Simulation summary

## Zn2SnO4 (P4122) with Zr at 1.5×10²¹ cm⁻³ on 6.25% of Zn sites, neutral impurity under periodic boundary conditions, site surrounded by 6 O, site-symmetry group 2, cell held at the undoped r2SCAN lattice, without spin-orbit coupling
TASK on r2SCAN geometries results
remark: not checked against measurements; another form is close in energy, and other methods may prefer it
free electrons per dopant: 2

## 4H-SiC:Sb (P63mc, 0.781% of C sites, [Sb] = 3.8×10²⁰ cm⁻³), periodic supercell, dopant charge state q = 0, h site next to 4 Si, undoped r2SCAN cell parameters, site point group 3m, SOC not included
TASK on r2SCAN geometries results
remark: not checked against measurements; another form is close in energy, and other methods may prefer it; one dopant per cell can't show mixed charge states
free electrons per dopant: 1

## c-BN:O (F-43m) with O_N on 6.25% of N sites, 5.3×10²¹ cm⁻³, non-SOC calculation, ordered array of neutral impurities, host at its undoped r2SCAN lattice constants
LAK on r2SCAN geometries results
remark: not checked against measurements
free electrons per dopant: 1

## substitutionally Ce-doped MgZnO2 (Pmc21, 12.5% of Mg sites, 2.6×10²¹ cm⁻³), chemically ordered alloy, periodic neutral impurities, r2SCAN lattice of the undoped host, spin-orbit coupling neglected
HSE06 on r2SCAN geometries results
remark: not checked against measurements; one dopant per cell can't show mixed charge states
free electrons per dopant: 1

## MgZnO2 (space group 26, Pmc2₁) with an W concentration of 6.6×10²⁰ cm⁻³ on Mg sites (3.12% of them), ordered (non-random) alloy, ordered array of neutral dopants, undoped-host r2SCAN cell, site point group Cs, SOC off
TASK on r2SCAN geometries results
remark: not checked against measurements; another form is close in energy, and other methods may prefer it; one dopant per cell can't show mixed charge states
free electrons per dopant: 1

## anatase TiO2 (I41/amd) doped with H on 3.12% of the O sites (1.8×10²¹ cm⁻³), non-SOC calculation, ordered array of neutral impurities, host at its undoped r2SCAN lattice constants
HSE06 on r2SCAN geometries results
remark: not checked against measurements
free electrons per dopant: 1
calculated intrinsic band gap of the host material: 3.605 eV

## AlP (F-43m) with Sn replacing 1.56% of the Al atoms (3.8×10²⁰ cm⁻³), non-SOC calculation, ordered array of neutral impurities, host at its undoped r2SCAN lattice constants
r²SCAN results
remark: not checked against measurements
free electrons per dopant: 1

## BAs (space group F-43m) doped with Si to 2.3×10²¹ cm⁻³ (6.25% substitution of B), non-SOC calculation, ordered array of neutral impurities, host at its undoped r2SCAN lattice constants
HSE06 on r2SCAN geometries results
remark: not checked against measurements
free electrons per dopant: 1
calculated intrinsic band gap of the host material: 1.820 eV

## crystalline InGaZnO4 (R3m) at a substitutional La doping level of 1.4×10²¹/cm³ (Zn-site fraction 11.1%), Ga and Zn ordered into separate layers, periodic impurities in the neutral charge state, lattice vectors from r2SCAN before doping, SOC off
HSE06 on r2SCAN geometries results
remark: not checked against measurements
free electrons per dopant: 1
calculated intrinsic band gap of the host material: 2.995 eV

## GaSb (F-43m) with Si replacing 3.12% of the Ga atoms (5.5×10²⁰ cm⁻³), periodic doping, neutral charge state, lattice vectors held at pristine r2SCAN+rVV10 values, SOC off
r²SCAN results
remark: not checked against measurements
free electrons per dopant: 1

## Zn2SnO4 (P4122) with Ti at 1.5×10²¹ cm⁻³ on 6.25% of Zn sites, neutral impurity under periodic boundary conditions, site surrounded by 6 O, site-symmetry group 2, cell held at the undoped r2SCAN lattice, without spin-orbit coupling
r²SCAN results
remark: not checked against measurements; one dopant per cell can't show mixed charge states
free electrons per dopant: 1

## heavily Lu-doped ZnO (P6₃mc) at a doping level of 5.9×10²⁰ cm⁻³ (1.39% of Zn replaced), non-SOC calculation, ordered array of neutral impurities, host at its undoped r2SCAN lattice constants
r²SCAN results
remark: not checked against measurements
free electrons per dopant: 1

## GaN (P63mc) with Hf on 6.25% of the Ga sites (2.7×10²¹ cm⁻³), periodic array of neutral dopants, at the undoped r2SCAN lattice, no spin-orbit coupling
LAK on r2SCAN geometries results
remark: not checked against measurements
free electrons per dopant: 1

## In2O3 (cubic, Ia-3) with a substitutional Br content of 9.5×10²⁰/cm³ (2.08% of O lattice sites), non-SOC calculation, ordered array of neutral impurities, host at its undoped r2SCAN lattice constants
LAK on r2SCAN geometries results
remark: not checked against measurements
free electrons per dopant: 1

## substitutionally Al-doped MgZnO2 (Pmc21, 6.25% of Zn sites, 1.3×10²¹ cm⁻³), chemically ordered alloy, periodic neutral impurities, r2SCAN lattice of the undoped host, spin-orbit coupling neglected
HSE06 on r2SCAN geometries results
remark: not checked against measurements
free electrons per dopant: 1
calculated intrinsic band gap of the host material: 3.844 eV

## substitutionally I-doped w-CdS (P6₃mc), I_S at 1.39% site fraction of the S sublattice, 2.8×10²⁰ cm⁻³, periodic doping, neutral charge state, lattice vectors held at pristine r2SCAN+rVV10 values, SOC off
r²SCAN results
remark: not checked against measurements
free electrons per dopant: 1

## bulk ZnO (P63mc) in which phosphorus occupies 2.78% of the zinc positions (impurity density 1.2×10²¹ cm⁻³), periodic array of neutral dopants, undoped r2SCAN lattice, site symmetry m, no SOC
HSE06 on r2SCAN geometries results
remark: not checked against measurements; another form is close in energy, and other methods may prefer it; one dopant per cell can't show mixed charge states
free electrons per dopant: 1

## AlAs (space group F-43m) doped with Si to 1.4×10²¹ cm⁻³ (6.25% substitution of Al), non-SOC calculation, ordered array of neutral impurities, host at its undoped r2SCAN lattice constants
HSE06 on r2SCAN geometries results
remark: not checked against measurements
free electrons per dopant: 1
calculated intrinsic band gap of the host material: 2.085 eV